DFT results

Calculations on Pd4AuCuSn2 (Pmmm) with r2SCAN+SOC yield a formation energy of -0.33 eV/atom.